DD-r2SCAN run on CuAu-type In₀.₅Ga₀.₅As, missing Ga atom (v_{Ga}), net spin 0 μB at charge -1 and 1 μB at charge -2 (remark: the spin is unsure; may be a broken-symmetry spin state) finished: transition level ε(1-/2-) measured from the VBM = 0.38 eV, transition level ε(1-/2-) measured down from the CBM = 0.27 eV
optB88-vdW//r2SCAN+rVV10 run on a-Al₂O₃ slab with 7.2 surface OH per nm², reaction O-H* + Mo(MeCp)(CO)2(NO) → O-Mo(CO)2(NO)* + MeCpH (Mo(MeCp)(CO)2(NO) = dicarbonyl(methylcyclopentadienyl)(nitrosyl)molybdenum) at a full inhibitor layer of acetylacetone (enol) (bound by Hacac + OH* → C5H7O2* + H2O; 3.6 per nm²), less one molecule per cell,, 1.11 nm² cell (remark: not checked against measurements; one patch of a glass that a learned potential made; the slab has a lower form) finished: apparent activation energy relative to the separated reactants = 0.96 eV, activation energy from the adsorbed state = 1.82 eV, change in transition-state energy due to the inhibitor (inhibited − uninhibited, most favorable site on each) = 0.96 eV, ΔE_rxn (separated reactants → adsorbed products) = 0.36 eV, overall reaction energy, separated reactants to separated products = 0.51 eV
r2SCAN molecular dynamics run on Si(100)-(2×1) with F-saturated dimers (1 F on each dimer Si), recoil ejection of SiF from the surface, kick 25° from the outward normal at a random open azimuth to the group SiF as a whole, which has 3 Si-Si bonds to the surface and whose Si lies 1.51 Å below the highest atom, 1.18 nm² cell at 0 K, one trajectory after a recoil of 8.762 eV finished: net potential-energy increase ΔE_p after 10.4 fs = 1.21 eV, net potential-energy increase ΔE_p after 20.09 fs = 2.99 eV, net potential-energy increase ΔE_p after 33.67 fs = 4.58 eV, net potential-energy increase ΔE_p after 52.88 fs = 5.33 eV, net potential-energy increase ΔE_p after 70.94 fs = 5.90 eV, net potential-energy increase ΔE_p after 95.08 fs = 6.42 eV
r2SCAN+rVV10 run on a Ga dangling bond (backed by three N) near the interface of HfO2 on GaN(0001), 0.7 Å into the GaN from interface 1, the Ga face, (0001), of GaN against HfO2, total charge 0, reaction: Ga• + H2 → Ga-H + H (remark: one path at one site in one model; the end was held apart, and is no minimum; the released atom ends up bonded, not free; a doubtful saddle; no saddle lies above both ends; not checked against measurements) finished: activation energy for the reverse reaction, E_a,r = 0.00 eV
r2SCAN with half a core hole run on amorphous In-Ga-Zn oxide (In:Ga:Zn = 1:1:4), mean spectrum of 8 random O atoms, defect-free, quenched sample 2, 1 eV broadening, energy scale calibrated to ZnO's measured peak (remark: such values missed their lab check; a learned potential made the glass) finished: oxygen K-edge XAS onset (0.25 Mb cross-section threshold) = 532.00 eV, center of gravity of the O K-edge absorption from 528 to 548 eV = 538.78 eV, energy position E_max of the only O K-edge XAS maximum = 536.7 eV
PBEsol on HSE06 geometries run on wurtzite GaN (space group P6₃mc, no. 186), missing Ga atom complexed with a missing N atom (v_{Ga}–v_{N}), charge -1, spin 1/2, about C1 symmetry, nucleus: Ga with 4 N at 1.85 to 1.98 Å, 3.87 Å from the atom with the most spin finished: ⁶⁹Ga quadrupolar coupling constant C_Q = -25.7 MHz, net spin within the atom's Voronoi cell = 0.000 electrons
r²SCAN run on tungsten on the gallium site with added hydrogen near the interface of a-Al₂O₃ on a-InGaZnO₄, 6.7 Å into the amorphous InGaZnO4 from interface 1 (remark: one site in one model; includes a wider rearrangement of the stack; not checked against measurements) finished: reaction energy of passivation with H₂ as the atomic reservoir, E_F at midgap of amorphous InGaZnO₄ (negative if exothermic) = -1.38 eV
PBEsol + Boltzmann transport with a constant mean free path run on tetragonal PtCaAs (space group I4₁md, no. 109), r2SCAN structure (remark: not checked against measurements) finished: relative resistivity change in a transverse magnetic field (orbital effect, averaged over three axes, B times mean free path of 100 T nm) = 3.9 %, relative resistivity change in a transverse magnetic field (orbital effect, averaged over three axes, B times mean free path of 1000 T nm) = 87 %, orbital LMR at B × MFP = 100 T nm (mean of three axes) = 1.4 %, orbital LMR at B × MFP = 1000 T nm (mean of three axes) = 16 %
rev-vdW-DF2 run on α-cristobalite SiO₂(101) surface with 4.9 single silanol groups per nm², band of the O-H stretch of OH bonded to Hf and Si (one mode per cell) at the reacting site before the step Hf-O-H* + SiCl4 → Hf-O-SiCl3* + HCl (earlier: HfCl4 binds at O-H and loses Cl as HCl, then H2O replaces the grafted group's Cl with OH, releasing HCl (three times)), 1.6 nm² cell (remark: not checked against measurements) finished: surface-normal component of the infrared intensity per cell = 14 km/mol
HSE06 (partly with r2SCAN force constants) + T-matrix and Boltzmann transport run on zinc-blende GaP (space group F4̄3m, no. 216), W atom occupying a Ga lattice site (W_{Ga}), charge -1, no free-carrier scattering, 1e20 defects/cm³ (remark: the same calculation in r2SCAN missed its lab check on dopants that give free carriers; the defect's scattering is probably a little low; from a small supercell, whose images affect the defect strongly) finished: κ_L reduction at room temperature = 62 %, increase in thermal resistivity at room temperature = 15 m K/kW
transition-state theory on r2SCAN+rVV10 run on amorphous Si₃₆N₂₂C₂₈H₅₄ (SiCN:H, [H] = 39 at.%), reaction Si-C + HCl → Si-Cl + H-C of one molecule with one Si-C bond, at one 1.87 Å bond picked as typical, with the attacked Si bonded to 1 N and 3 C, and the leaving C to 2 H and 2 Si at angles of 105°, 113° and 117° to the bond (remark: not checked against measurements; the glass is a bond-switching model; the highest of 2 saddles; no tunnelling or back reaction) finished: log₁₀ A (pre-exponential factor A in s⁻¹, with zero-point correction, 25 °C) = 10.2, lg k at 400 °C (rate constant k in s⁻¹, reactant molecule already beside the bond) = -5.6, base-10 logarithm of the per-bond reaction rate in s⁻¹ under equilibrium with the gas phase (p = 1 bar, T = 400 °C) = -9.0, log₁₀ A (pre-exponential factor A in s⁻¹, with zero-point correction, 400 °C) = 10.6, lg k at 900 °C (rate constant k in s⁻¹, reactant molecule already beside the bond) = 1.4, base-10 logarithm of the per-bond reaction rate in s⁻¹ under equilibrium with the gas phase (p = 1 bar, T = 900 °C) = -2.8
LDA on r2SCAN+rVV10 geometries run on a free-standing (210) film of 16 cation layers cut from rock salt (Fm-3m) MgO, 2×1 cell, with 2 HF taken up on each face per 39 Å² cell (remark: not checked against measurements) finished: surface energy σ (mean of both faces, relative to the crystal and free HF at 0 K) = -0.4 J m⁻², energy relative to the bulk rock salt (Fm-3m) phase and free HF at 0 K = -58.0 meV per cation, adsorption energy per HF relative to the bare film (negative if favorable) = -2.836 eV
B2GP-PLYP-D3(BJ)//ωB97X-D3(BJ) run on gas-phase dissociative electron attachment e⁻ + Ir(MeCp)(C2H4) → Ir(MeCp)⁻ + C2H4 (remark: not checked against measurements) finished: thermodynamic energy threshold E_thr at 0 K = 2.14 eV
HSE06 run on wurtzite AlN with Zn on 12.5% of the cation sites and Mo on 4.17% of the cation sites, stress-free, one quasi-random Al40Zn6Mo2N48 cell, single domain (remark: the same calculation in r2SCAN+rVV10 missed its lab check) finished: piezoelectric modulus d33 = 6.5 pm/V, piezoelectric modulus d31 = -2.5 pm/V, piezoelectric modulus d15 = -2.6 pm/V, substrate-clamped piezoelectric response d33,f along c = 4.78 pm/V
RPBE//rev-vdW-DF2 run on CoH(PF₃)₄/CoSi(100) adsorption system (Co/Si-terminated, precovered with 15.4 Si atoms nm⁻²), 1.56 nm² cell (remark: the same calculation in rev-vdW-DF2 missed its lab check on clean surfaces; the layer is metastable) finished: energy of adsorption (negative = exothermic) = 0.28 eV, change in adsorbate binding energy from the clean surface (positive = weakened, negative = strengthened) = -0.30 eV
r²SCAN run on amorphous oxide with a metal composition of In:Ga:Zn = 2:1:2, O atom (bonded to 3 In; 2.72 Å from the defect) at an O vacancy (charge +2; the missing O was bonded to 2 In and 1 Zn; nearest metals In at 2.3 Å, In at 2.4 Å, Zn at 2.8 Å, In at 2.8 Å and In at 3.1 Å) (remark: not checked against measurements; a learned potential made the glass; without the cell's charged background, about 0.2 eV higher per unit of positive charge; with the core hole its sign may differ) finished: O 1s binding energy shift without final-state effects, relative to the O average in the defect-free film = 0.01 eV, ΔE_B(O 1s, initial state) with respect to the same site in the defect-free cell = 0.16 eV
rev-vdW-DF2 run on CH₃CCC(CH₃)O(ads) → CH₃CCCCH₃(ads) + O(ads) on RhAl(110) with mixed Al/Rh termination (remark: this method missed its lab check) finished: E_TS − E_IS, with the adsorbed reactant as initial state = 1.02 eV, E_a,app (from the gas-phase reactant) = -1.78 eV
CCSD(T)//PBE0-D3(BJ) run on the gas-phase reaction Zr(iPr)Cl3 → ZrHCl3 + propene (remark: not checked against measurements; the saddle lies below the separated products) finished: one-step enthalpic barrier at 298 K = 117.2 kJ/mol
RPBE ΔSCF on r2SCAN+rVV10 geometries run on clean Co(0001) surface, surface Co atom (bonded to 9 Co, and to N and F of the adsorbate; 0.3 Å above the adsorbate-free surface's top heavy atom) beside reacted NF3 (split into N (on Co) and 3 × F (on Co)), coverage 1.19 per nm² (remark: its lab check passed, but had no case like this; other products may be lower; about the mean of a spin-split line) finished: Co 2p3/2 core-level shift with respect to the substrate line = -0.18 eV
r2SCAN-D4//ωB97X-D3(BJ) run on gaseous NiCl2(OMe2), name: dichloro(dimethyl ether)nickel (remark: not checked against measurements) finished: vertical ionization energy = 9.40 eV, electron affinity at the fixed neutral geometry = 1.82 eV, adiabatic electron affinity EA_ad (anion fragments into a weakly bound complex) = 2.05 eV, vertical electron detachment energy of the weakly bound anionic fragment complex = 2.96 eV
HSE06 on r2SCAN geometries run on amorphous oxide with a metal composition of In:Ga:Zn = 2:2:1, H atom (of a hydroxyl; nearest O at 0.986 and 1.88 Å; its O has Zn at 2.05 Å (which has 4 O), In at 2.21 Å (5 O), Zn at 2.21 Å (5 O)) at interstitial H (charge -1; as a hydroxyl; nearest metals Zn at 2.5 Å, In at 2.7 Å, In at 2.8 Å, Ga at 2.9 Å and Zn at 2.9 Å) (remark: such values missed their lab check, which had only other elements; a learned potential made the glass; it may ionize in a larger cell; metals trap two of the electrons, and in HSE06 such forms are almost never as stable as charge +1; includes a lasting rearrangement of the glass) finished: C_Q(²H) = 0.235 MHz, quadrupolar asymmetry parameter η_Q = 0.05
r2SCAN+rVV10 run on SiC (4H polytype, (0001) surface, each top Si singly H-terminated), etch step (*C)3SiH + HF(g) + HF(g) → (*C)3SiF + HF(g) + H2(g) (HF replacing H, with a second HF as the proton's relay), 0.98 nm² cell (remark: on the hexagonally stacked one of this polytype's two terraces) finished: new Si-F bond length in the product = 1.61 Å
DD-PBE0 on HSE06 geometries run on wurtzite AlN, N-on-Al antisite defect (N_{Al}), charge -3, spin 1/2, about C1 symmetry, nucleus: N with 1 N at 1.34 Å and 2 Al at 1.81 Å, 1.34 Å from the atom with the most spin finished: ¹⁴N isotropic hyperfine coupling constant = 12.3 MHz, axial part b of the ¹⁴N hyperfine interaction (A∥ = a_iso + 2b) = 21.0 MHz, C_Q(¹⁴N) = -3.77 MHz, net spin within the atom's Voronoi cell = 0.403 electrons
r2SCAN-D4//ωB97X-D3(BJ) run on gas-phase DEA pathway from InH₂(OH₂) to H plus an InH(OH₂)⁻ ion consisting of weakly bound subunits (remark: not checked against measurements) finished: thermodynamic energy threshold E_thr at 0 K = 1.05 eV
r²SCAN run on zircon-type HfSiO₄, missing Hf atom (v_{Hf}), net spin 1 μB at charge -3 and 0 μB at charge -4 (remark: one charge is never the lowest (negative U); less sure for a partly filled level; such values missed their lab check) finished: E_rel (q = -3, from the q = -4 geometry) = 0.51 eV, dimensionless Huang–Rhys coupling constant S for the defect relaxing in charge state -3 from its charge -4 geometry = 10, 1D effective phonon energy ħΩ, charge -3, -3/-4 CCD = 29 meV, E_rel (q = -4, from the q = -3 geometry) = 0.57 eV, dimensionless Huang–Rhys coupling constant S for the defect relaxing in charge state -4 from its charge -3 geometry = 12, 1D effective phonon energy ħΩ, charge -4, -3/-4 CCD = 32 meV
r2SCAN+rVV10 run on zinc-blende InP, K atom occupying an In lattice site (K_{In}) finished: Q_Bader(K), q = 0 = 0.76 e, Q_Bader(K), q = -2 = 0.72 e
HSE06 run on a regular Si-Si bond with added O near the interface of nitrided SiO2 on Si(001), 1.2 Å into the Si from interface 1 (remark: one site in one model; not checked against measurements) finished: passivation energy relative to O₂ molecules (negative if exothermic) with the Fermi level at Si midgap = -4.31 eV, passivation reaction energy (negative if exothermic) from H2O, releasing H2 (Fermi level at mid-gap of Si) = -1.69 eV
r²SCAN run on TaN (space group P-6m2), free-standing 2.16 nm thick (0001) film, 15 atomic layers, both faces Ta-terminated (remark: magnetic here, unlike the bulk, perhaps spuriously; functionals differ widely on its moments; another spin state competes) finished: Fermi-level DOS per atom = 0.175 states/(eV atom)
PBEsol run on tetragonal Mo₂N (space group I4₁/amd, no. 141), randomly distributed substitutional O on N sites, 12.0 per 100 lattice sites, or 36% of the N sites (remark: the perfect host distorts too; even the perfect host changes shape in PBEsol, so it may not keep this structure; a cell changed shape, which a film might not allow) finished: atomic RMSD from ideal lattice sites = 0.11 Å, largest principal strain against the perfect crystal at equal volume (in any cell, uncertain by up to 2 points) = 4.4 %
HSE06 run on monoclinic ZnGaInO₄ (space group P2/m, no. 10), O self-interstitial (Oᵢ), Ga and Zn ordered in rows, charge -1, spin 1/2, about Cs symmetry, nucleus: In with 6 O at 2.12 to 2.24 Å, 5.96 Å from the atom with the most spin, mean of 2 alike (remark: this charge is never the stable one; the state is in doubt; the isotropic part lacks core polarization) finished: isotropic hyperfine coupling constant a_iso for ¹¹⁵In = -9.61 MHz, b(¹¹⁵In) (A∥ = a + 2b) = 0.91 MHz
transition-state theory on optB88-vdW//r2SCAN+rVV10 (no better than guessing on published processes) run on Ru(0001) (clean) vs. a-TiO₂ (4.1 OH nm⁻²), initial uptake of bis(ethylcyclopentadienyl)ruthenium after the inhibitor (dimethylamino)trimethylsilane (100 Pa; a full layer wherever it stays), precursor at 10 Pa (remark: r2SCAN+rVV10 missed its lab check on sticking probabilities; first steps on ideal surfaces, not a film's selectivity; one patch of a glass that a learned potential made; this approach missed its lab check on selectivity; uptake on Ru(0001) is rough; uptake on TiO2 is rough) finished: lg of the substrate-to-substrate uptake rate ratio, Ru(0001) divided by TiO₂, T = 150 °C = 39.1, lg of the substrate-to-substrate uptake rate ratio, Ru(0001) divided by TiO₂, T = 250 °C = 31.6, lg of the substrate-to-substrate uptake rate ratio, Ru(0001) divided by TiO₂, T = 350 °C = 26.6
HSE06 run on monoclinic (P21/c) Hf0.5Zr0.5O2 with Al on 12.5% of the cation sites, Ti on 6.25% of the cation sites and compensating vacancies on 3.12% of the O sites, stress-free, one quasi-random Hf13Zr13Al4Ti2O62 cell (remark: not checked against measurements) finished: smallest pseudocubic lattice constant = 5.084 Å, intermediate pseudocubic lattice constant = 5.100 Å, longest edge of the pseudocubic cell = 5.278 Å